Calculated properties

r2SCAN ΔSCF on r2SCAN+rVV10 geometries predicts that a surface Cu atom (bonded to 9 Cu, and to 2 C of the adsorbate; 0.1 Å above the adsorbate-free surface's top heavy atom) beside intact adsorbed hexafluoroacetylacetone (enol) on Cu(111) (clean surface) (coverage 1.14 per nm²) (remark: its lab check passed, but had no case like this) has a Cu 2p3/2 core-electron binding energy (CEBE) from EF on a scale anchored to one measured line of 932.83 eV, a Cu 2p3/2 core-level shift with respect to the substrate line of 0.02 eV, an initial-state contribution to the Cu 2p3/2 core-level shift relative to the substrate peak of 0.00 eV and a Cu 2p3/2 core-level shift from the substrate line (final-state part only) of 0.02 eV.